formula	symmetry	experiment	functional	result
VOBr	Pmmn	density 4.53 g/cm³ (X-ray density)	r2SCAN+rVV10	ρ 4.54 g/cm^3; formation energy ΔE_cp relative to the most competing phases 16 meV atom⁻¹; E_coh 5.09 eV per atom
K2BaMgPt	P4/nmm	-	r2SCAN	ρ 3.09 g/cm^3; formation energy ΔE_cp relative to the most competing phases 24 meV atom⁻¹; E_coh 2.65 eV per atom; density of states at the Fermi energy 0.53 per eV per atom